First-principles data

adsorbate-free rutile-type TiO2(110), ordered monolayer of the thiol C12H23F3S (R-SH → RS* + H*, R = 12,12,12-trifluorododecyl, H* on a surface anion), packing density 3.92 molecules/nm², 3 per supercell; BEEF-vdW on rev-vdW-DF2 geometries (remark: not checked against measurements; sensitive to the slab's thickness; not every molecule is bonded to the surface; protons moved, so the layer isn't quite the equation's product); grafting energy per molecule from the vapour onto the ungrafted surface (favourable when negative): -1.16 eV
amorphous indium-gallium oxide (1:5 In:Ga), O atom (bonded to 3 Ga; 3.60 Å from the defect) at interstitial H (charge +1; as a hydroxyl; nearest metals Ga at 2.3 Å, In at 2.6 Å, Ga at 2.7 Å, In at 2.9 Å and In at 2.9 Å); LAK on r2SCAN geometries (remark: such values missed their lab check; a learned potential made the glass); C_Q (e²qQ/h) of ¹⁷O: 5.74 MHz
alpha-Al2O3, vacancy–C defect pair (VAl–CAl), charge 0, spin 1, about C1 symmetry, nucleus: O with 4 Al at 1.86 to 2.04 Å, 9.98 Å from the atom with the most spin; hybrid DFT (HSE06) (remark: the ground state is unsure); isotropic ¹⁷O HFCC: -13.7 MHz; ¹⁷O anisotropic hfi parameter (A∥ − a)/2: -11.1 MHz; ¹⁷O NQCC: 3.16 MHz; asymmetry parameter of the electric-field-gradient (EFG) tensor: 0.59; Voronoi spin population of the atom: 0.126 electrons; PAW-sphere s spin population of the atom: 0.004 electrons
dissociation of Ir(acac)2* into Ir(CH3C(O)CHC(CH2)O)(acac)* and H* on the Ir(100) surface, acac: acetylacetonate; r2SCAN+rVV10//rev-vdW-DF2 (remark: the same calculation in rev-vdW-DF2 missed its lab check; the barrier may be far too high, as the path may not begin at the reactant's lowest pose); E_TS − E_IS, with the adsorbed reactant as initial state: 0.82 eV
amorphous gallium-zinc oxide (1:2 Ga:Zn), O atom (bonded to 3 Ga; 2.84 Å from the defect) at an O vacancy (charge 0; the missing O was bonded to 2 Ga and 1 Zn; nearest metals Zn at 1.5 Å, Ga at 1.9 Å, Ga at 2.4 Å, Ga at 2.9 Å and Zn at 3.2 Å); DFT (r2SCAN) (remark: such values missed their lab check; a learned potential made the glass; includes a lasting rearrangement of the glass); C_Q (e²qQ/h) of ¹⁷O: 6.20 MHz; EFG tensor asymmetry: 0.83
aqueous-phase attack of the H2PO4⁻ ion that cleaves the Si–N bond of Si(NHSiH3)2(NH2)-NHSiH3 (a cluster representing silicon nitride), extra explicit waters: 3, etchant: 1 M, mechanism: associative; r2SCAN-D4/SMD//B3LYP-D4 (remark: this method missed its lab check; ωB97M-V's Si-N barriers are far below those from measured etch rates); maximum Gibbs energy rise from the reactants or any minimum to a later transition state at 25 °C: 32.2 kJ/mol; base-10 logarithm of the per-bond Eyring rate in s⁻¹ at 25 °C and an etchant concentration of 1 mol L⁻¹: 7.2
AlSb (F-43m), interstitial Cu, charge +1, no free-carrier scattering; PBEsol (partly with r2SCAN force constants) + T-matrix and Boltzmann transport (remark: the same calculation in r2SCAN missed its lab check on dopants that give free carriers; the defect's scattering is probably a little low; rough, as an atom is too loosely held to be harmonic); k_L (300 K, defect conc. 1e17 cm⁻³): 40.7 W/mK; phonon heat conductivity for 1 × 10¹⁸ defects per cubic centimetre at 300 K: 40.3 W/mK; lattice heat conductivity for 1 × 10¹⁹ defects per cubic centimeter at 300 K: 37.1 W/mK; κ_ph (T = 300 K, N_def = 1 × 10²⁰ cm⁻³): 24.2 W/mK; κ_L at 300 K with 1 × 10²¹ defects/cm³: 10.2 W/mK
pristine NiSi(010) in the Pnma setting with b as the smallest lattice parameter, N atom (bonded to 2 C and Ta, and to Ni of the surface) of intact adsorbed Ta(NtBu)(NEt2)3, 0.44 nm⁻² coverage; RPBE ΔSCF on r2SCAN+rVV10 geometries (remark: its lab check passed, but had no case like this; the thin slab distorts; the surface is metastable, as it has a lower form); N 1s BE (vs. E_F, one-point calibration to experiment): 398.53 eV